{"formula": "In5Pt(110) surface", "sg": "I4/mcm, #140", "case": "10.5 Å thick film", "xc": "PBEsol", "work function [eV]": 4.09}
{"formula": "Sc4Y(110) surface", "sg": "I4/m, #87", "case": "5.2 Å thick film", "xc": "HSE06", "work function [eV]": 2.82}
{"formula": "ordered BaSn0.5Ge0.5(010) surface", "sg": "Amm2, #38", "case": "7.7 Å thick film", "xc": "MGGAC", "work function [eV]": 3.39}
{"formula": "Ga3NiLa(100) surface", "sg": "I-4m2, #119", "case": "6.3 Å thick film", "xc": "HISS+SOC", "work function [eV]": 3.66}
{"formula": "Mg3La4Co2", "sg": "P2/m", "case": "(110) surface, 13.2 Å film", "xc": "HSE06", "work function [eV]": 2.76}
{"formula": "ScNi2P2", "sg": "I4/mmm", "case": "(100) surface, 5.6 Å film", "xc": "r2SCAN+rVV10", "work function [eV]": 4.42}
{"formula": "UPAs(100) surface", "sg": "P4/nmm, #129", "case": "7.6 Å thick film", "xc": "PBEsol", "work function [eV]": 4.17}
{"formula": "Fe4LuGe2", "case": "film with its surfaces parallel to the (100) planes, approximately 10 Å thick, with Si on the outermost Ge sites", "xc": "HSE06", "remark": "doubtful", "work function [eV]": 4.48}
{"formula": "NiIr(001) surface", "sg": "I4_1/amd, #141", "case": "5.6 Å thick film", "xc": "r2SCAN+rVV10", "work function [eV]": 5.43}
{"formula": "YMnGe", "sg": "P4/nmm", "case": "(101) surface, 10.3 Å film", "xc": "HSE06", "remark": "doubtful", "work function [eV]": 4.19}
{"formula": "AlRh2Ta(110) surface", "sg": "P4/mmm, #123", "case": "6.1 Å thick film", "xc": "r2SCAN", "work function [eV]": 4.66}
{"formula": "InAu4Pd(100) surface", "sg": "C2/m, #12", "case": "17.4 Å thick film", "xc": "LDA", "work function [eV]": 5.00}
{"formula": "AuTiZr2(110) surface", "sg": "P4/mmm, #123", "case": "8.8 Å thick film", "xc": "PBEsol", "work function [eV]": 3.94}
{"formula": "BiIn(11-20) surface", "sg": "P-6m2, #187", "case": "12.0 Å thick film", "xc": "AM05", "work function [eV]": 3.61}
{"formula": "Nb2PtSe6", "sg": "C2/m, #12", "case": "2D sheet, 1-layer slab", "xc": "BEEF-vdW", "work function [eV]": 5.36}
{"formula": "Ni2Co3Fe(11-20) surface", "sg": "P3m1, #156", "case": "3.7 Å thick film", "xc": "r2SCAN", "work function [eV]": 4.15}
{"formula": "Sn2V(0001) surface", "sg": "P6_422, #181", "case": "7.3 Å thick film", "xc": "PBEsol", "work function [eV]": 4.29}
{"formula": "Ga3Co7(100) surface", "sg": "C2/m, #12", "case": "11.3 Å thick film", "xc": "optPBE-vdW", "remark": "doubtful: the cells may differ in a second way, such as a distortion that only some of them made, so their differences needn't come from the stated change", "work function [eV]": 4.79}
{"formula": "ScNb2B4", "sg": "Immm", "case": "(010) surface, 8.4 Å film", "xc": "vdW-DF3-opt2", "work function [eV]": 4.45}
{"formula": "In2Pt4LaCa(11-20) surface", "sg": "P-6m2, #187", "case": "11.5 Å thick film", "xc": "r2SCAN+SOC", "work function [eV]": 3.73}
{"formula": "Ga5Co2Sr(100) surface", "sg": "Immm, #71", "case": "4.0 Å thick film", "xc": "HSE06", "work function [eV]": 3.21}
{"formula": "YZnSn2", "case": "(100) film, about 9 Å thick", "xc": "HISS", "work function [eV]": 3.96}
{"formula": "Hf2NbVN4", "sg": "Cm", "case": "(010) surface, 7.8 Å film", "xc": "PBEsol", "work function [eV]": 3.67}
{"formula": "Sc4Y5Mg(110) surface", "sg": "P4/mmm, #123", "case": "4.9 Å thick film", "xc": "r2SCAN", "work function [eV]": 2.77}
{"formula": "SrNiAl2", "sg": "Cmcm", "case": "(110) surface, 7.7 Å film", "xc": "HISS", "work function [eV]": 2.89}
{"formula": "ScRuIn", "case": "(10-10) film, about 11 Å thick (on the ordered crystal's own axes)", "xc": "HSE03", "work function [eV]": 4.19}
{"formula": "GaIrSc(100) surface", "sg": "Pnma, #62", "case": "12.6 Å thick film", "xc": "PBEsol", "work function [eV]": 3.20}
{"formula": "Ta2HfC2(010) surface", "sg": "Immm, #71", "case": "6.5 Å thick film", "xc": "HSE06", "work function [eV]": 3.67}
{"formula": "C49 HfGe2(110) surface", "case": "14.7 Å thick film", "xc": "r2SCAN+D3(BJ)", "work function [eV]": 3.35}
{"formula": "PbZnYb", "case": "film with its surfaces parallel to the (10-10) planes, approximately 8 Å thick", "xc": "r2SCAN", "work function [eV]": 4.16}
{"formula": "PtSnTaS6", "case": "point defect Vac_{S}[0] (next to 1 Pt and 2 Sn) in a sheet, supercell of 27 atoms", "xc": "r2SCAN", "remark": "doubtful", "work function [eV]": 5.34}
{"formula": "Pt2SrSi(11-20) surface", "sg": "P6_222, #180", "case": "7.2 Å thick film", "xc": "HSE12s", "work function [eV]": 3.70}